{"compound": "CoMgNNi2", "space_group": "P4/mmm", "method": "r2SCAN meta-GGA", "bulk modulus B [GPa]": 184}
{"compound": "ordered In0.25Al0.75P0.5Sb0.5", "space_group": "Cmm2", "method": "GGA-PBEsol", "bulk modulus B [GPa]": 64}
{"compound": "Mg2MnS6Sc2", "space_group": "C2/m", "method": "PET-OMat-S (machine-learned potential)", "bulk modulus B [GPa]": 58}
{"compound": "C2GaGeTa4", "space_group": "P-6m2", "method": "SevenNet-l3i5 (machine-learned potential)", "bulk modulus B [GPa]": 186}
{"compound": "AsF5Fr2O", "space_group": "I4mm", "method": "PET-MAD-S 1.6 (machine-learned potential)", "bulk modulus B [GPa]": 23}
{"compound": "WMo2NbC4", "space_group": "Imm2", "method": "MACE-MPA-0 (machine-learned potential)", "bulk modulus B [GPa]": 395}
{"compound": "AuBiRb2", "space_group": "Cmcm", "method": "PET-OMat-S (machine-learned potential)", "bulk modulus B [GPa]": 14}
{"compound": "NbPd12Sb2Zr", "space_group": "I4/mmm", "method": "GGA-PBEsol", "bulk modulus B [GPa]": 189}
{"compound": "CGa6Zr10", "space_group": "P-31m", "method": "GGA-PBEsol", "bulk modulus B [GPa]": 119}
{"compound": "ZrTi2Fe3", "space_group": "P4/mmm", "method": "r2SCAN meta-GGA", "bulk modulus B [GPa]": 188}
{"compound": "CoGa4Rh3", "space_group": "P4/mmm", "method": "PET-OMat-S (machine-learned potential)", "bulk modulus B [GPa]": 172}
{"compound": "ordered Zn0.625Hg0.375Se0.5Te0.5", "space_group": "Cm", "method": "Stillinger-Weber (force field)", "bulk modulus B [GPa]": 61}